PET-MAD-S 1.6 (machine-learned potential) run on Na3As-type Na3P, biaxially strained by +2% in the (0001) plane, cell otherwise fixed finished: strain energy E_s = 4.125 meV per atom, average of the two in-plane principal stresses (tension taken as positive) = 1.362 GPa
EAM (force field) run on omega-Ti, [11-20], [0001] shear strain component = +1.5% finished: strain energy E_s = 0.192 meV per atom, shear stress = 0.226 GPa
DFT-PBEsol run on cristobalite-type BPO4, -1.5% biaxial strain parallel to (100) finished: strain energy E_s = 3.204 meV per atom, average of the two in-plane principal stresses (tension taken as positive) = -3.079 GPa
DFT-PBEsol run on rhombohedral perovskite NbKO3, -1.5% biaxial strain parallel to (0001) finished: strain energy E_s = 5.831 meV per atom, average of the two in-plane principal stresses (tension taken as positive) = -4.668 GPa
rigid-ion Morse (force field) run on MgO, biaxially strained by -3.6% in the (111) plane, cell otherwise fixed finished: strain energy E_s = 34.73 meV per atom, average of the two in-plane principal stresses (tension taken as positive) = -17.69 GPa
SCAN run on K2PdBr4 [P4/mmm], +3% uniaxial strain along [001] finished: strain energy E_s = 1.517 meV per atom, axial stress under uniaxial loading (tensile positive) = 0.536 GPa
PET-OMAD-S+D3(BJ) (machine-learned potential) run on ordered Ga0.5Al0.5N [R3m, no. 160], +1% [1-100] uniaxial strain, lateral dimensions fixed finished: strain energy E_s = 1.223 meV per atom, axial stress under uniaxial loading (tensile positive) = 3.631 GPa
DFT (r2SCAN) run on TiSiC2 [P3m1, no. 156], ε_[1-100] = +2%, uniaxial finished: strain energy E_s = 3.834 meV per atom, axial stress under uniaxial loading (tensile positive) = 5.375 GPa
DFT (r2SCAN) run on rhombohedral BaTiO3 [R3m], +1.5% biaxial strain in the (0001) plane finished: strain energy E_s = 5.187 meV per atom, average of the two in-plane principal stresses (tension taken as positive) = 4.531 GPa
GFN1-xTB (tight binding) run on wurtzite SiC, +1.5% biaxial strain parallel to (10-10) finished: strain energy E_s = 7.123 meV per atom, average of the two in-plane principal stresses (tension taken as positive) = 6.619 GPa
DFT (r2SCAN) run on GaBAs2 [R3m, no. 160], ε_[0001] = +1.5%, uniaxial finished: strain energy E_s = 2.731 meV per atom, axial stress under uniaxial loading (tensile positive) = 3.221 GPa
SevenNet-0 (machine-learned potential) run on beta-brass (CuZn) [Pm-3m], +2% biaxial strain in the (111) plane finished: strain energy E_s = 5.019 meV per atom, average of the two in-plane principal stresses (tension taken as positive) = 3.081 GPa
DFT-PBEsol run on Ti2Pt2GeSi [P-4m2], +2.25% shear strain between [001] and [110] finished: strain energy E_s = 2.423 meV per atom, shear stress = 2.050 GPa
PET-MAD-S 1.6 (machine-learned potential) run on bcc Li, -1.5% biaxial strain parallel to (001) finished: strain energy E_s = 0.167 meV per atom, average of the two in-plane principal stresses (tension taken as positive) = -0.053 GPa
PET-OMat-S (machine-learned potential) run on α-quartz SiO2 [P3121], +2% biaxial strain in the (0001) plane finished: strain energy E_s = 2.903 meV per atom, average of the two in-plane principal stresses (tension taken as positive) = 1.684 GPa
PBE+D3(BJ) run on rhombohedral Al4C3, +1% biaxial strain parallel to (0001) finished: strain energy E_s = 3.054 meV per atom, average of the two in-plane principal stresses (tension taken as positive) = 4.254 GPa
PBE+D4 run on Cd2CaP2 [P-3m1, no. 164], +1.2% biaxial strain parallel to (0001) finished: strain energy E_s = 2.744 meV per atom, average of the two in-plane principal stresses (tension taken as positive) = 1.614 GPa
PET-MAD-S 1.6 (machine-learned potential) run on gamma-AlTi, biaxially strained by +3% in the (001) plane, cell otherwise fixed finished: strain energy E_s = 21.49 meV per atom, average of the two in-plane principal stresses (tension taken as positive) = 6.668 GPa
WC run on half-Heusler CoTiSb [F-43m, no. 216], -1.2% biaxial strain parallel to (001) finished: strain energy E_s = 4.904 meV per atom, average of the two in-plane principal stresses (tension taken as positive) = -3.985 GPa
Tersoff (force field) run on ZnO [F-43m, no. 216], +2% [001] uniaxial strain, lateral dimensions fixed finished: strain energy E_s = 2.940 meV per atom, axial stress under uniaxial loading (tensile positive) = 4.026 GPa
EAM (force field) run on gamma-CuTi [P4/nmm, no. 129], -3.6% biaxial strain parallel to (110) finished: strain energy E_s = 29.91 meV per atom, average of the two in-plane principal stresses (tension taken as positive) = -9.761 GPa
CHGNet 0.3.0 (machine-learned potential) run on AlTi2N MAX phase, -0.5% biaxial strain parallel to (0001) finished: strain energy E_s = 0.620 meV per atom, average of the two in-plane principal stresses (tension taken as positive) = -1.496 GPa
PET-OMat-S (machine-learned potential) run on CdAs2 [I4122, no. 98], -1.6% biaxial strain parallel to (001) finished: strain energy E_s = 1.833 meV per atom, average of the two in-plane principal stresses (tension taken as positive) = -0.715 GPa
DFT (LDA) run on BN [Fmm2, no. 42], biaxially strained by +1% in the (010) plane, cell otherwise fixed finished: strain energy E_s = 6.019 meV per atom, average of the two in-plane principal stresses (tension taken as positive) = 10.72 GPa
PBEsol+D3(BJ) run on zinc-blende AlP [F-43m], +1.2% biaxial strain in the (001) plane finished: strain energy E_s = 2.154 meV per atom, average of the two in-plane principal stresses (tension taken as positive) = 1.451 GPa
DFT-PBEsol run on Ti2CGe MAX phase, ε_[0001] = +1.5%, uniaxial finished: strain energy E_s = 2.170 meV per atom, axial stress under uniaxial loading (tensile positive) = 3.692 GPa
DFT-PBEsol run on clausthalite (PbSe), +1.5% biaxial strain parallel to (001) finished: strain energy E_s = 5.448 meV per atom, average of the two in-plane principal stresses (tension taken as positive) = 2.004 GPa
DFT-PBEsol run on rhombohedral NaN3, +1.6% biaxial strain parallel to (0001) finished: strain energy E_s = 0.755 meV per atom, average of the two in-plane principal stresses (tension taken as positive) = 0.608 GPa
revPBE+D3(BJ)+SOC run on B2PSb [R3m, no. 160], +1% biaxial strain parallel to (0001) finished: strain energy E_s = 2.792 meV per atom, average of the two in-plane principal stresses (tension taken as positive) = 3.140 GPa
RPBE run on ordered AlP0.5As0.5 [P-4m2, no. 115], +1.5% biaxial strain parallel to (001) finished: strain energy E_s = 3.507 meV per atom, average of the two in-plane principal stresses (tension taken as positive) = 1.642 GPa
PET-MAD-S 1.6+D3(BJ) (machine-learned potential) run on zinc-blende AlAs [F-43m], -2% biaxial strain in the (111) plane finished: strain energy E_s = 9.102 meV per atom, average of the two in-plane principal stresses (tension taken as positive) = -3.347 GPa
PET-MAD-S 1.6 (machine-learned potential) run on Ni3Si [Pm-3m, no. 221], +1.6% [111] uniaxial strain, lateral dimensions fixed finished: strain energy E_s = 3.236 meV per atom, axial stress under uniaxial loading (tensile positive) = 6.120 GPa